Simulation summary

[r²SCAN+rVV10] PdNiSi2 (Pmn2_1), (100)-oriented surface, 6.8 Å thick layer: γ_surf = 1.91 J/m²
[PBE+D3(BJ)] VPt3Se8 (P-3m1), two-dimensional crystal, 2 monolayers: workfunction = 5.20 eV
[r²SCAN+rVV10] BaSi6N8O (Cm), gallium substituting for silicon (next to 3 N and 1 O), site fraction 1/12: net μ_spin per cell = 1 Bohr magnetons, largest single-site spin moment (m_max) = 0.171 Bohr magnetons
[HSE06@PBE] hafnium germanate (I4_1/a): calculated max. energy gap near EF = 6.088 eV, calculated electronic gap between occupied and empty levels = 6.088 eV